First-principles data

crystal & symmetry & case & theory & calculated smallest direct gap [eV] & measured \\
\hline
wurtzite cadmium selenide & #186 & +1.6% biaxial strain in the (11-20) plane & DFT-PBEsol & 0.401 & unstrained CdSe (P63mc): band gap = 1.7 eV (300 K) \\
ordered AlP0.25As0.5Sb0.25 & #25 & - & HISS+SOC & 1.631 & - \\
Ba1 I1 O6 Rh1 & #149 & - & DFT-HSE06 & 3.577 & - \\
AlPS4 & I-4 & - & DFT (LDA) & 2.376 & - \\